Computed values

## GeSi$_{3}$ in P-4m2, silicon-site hafnium, ordered alloy, host site 2g (neighbors: 2 × Si, 2 × Ge, ⟨d⟩ = 2.38 Å)
DFT-HSE06 results
closest hafnium–germanium distance, charge state 0: 2.61 Å
Hf dopant offset from the lattice site at q = 0: 0.02 Å

## germanium, hafnium at a substitutional site
DFT-HSE06 results
closest hafnium–germanium distance, charge state 0: 2.63 Å
Hf dopant offset from the lattice site at q = 0: 2.07 Å